Calculated properties

chalcopyrite AlCuS2, temperature: 300 by Boltzmann equation in PET-MAD (on a structure that the potential relaxed and DFT didn't) -> average lattice thermal conductivity at 300 K from the Boltzmann transport equation with a machine-learned potential 5.40 W/(m K), highest principal lattice thermal conductivity at 300 K from the Peierls–Boltzmann equation with a machine-learned force field 5.40 W/(m K), Boltzmann-transport lattice thermal conductivity κl along the poorest-conducting direction at 300 K from a machine-learned force field 5.20 W/(m K), anisotropy factor κ_lat(max)/κ_lat(min) at T = 300 K from the BTE with MLIP force constants 1.04, orientation-averaged phonon thermal conductivity at 300 K excluding phonon-isotope scattering (BTE with MLIP force constants) 5.40 W/(m K), avg. phonon linewidth/frequency (300 K, BTE, ML potential) 2.9 %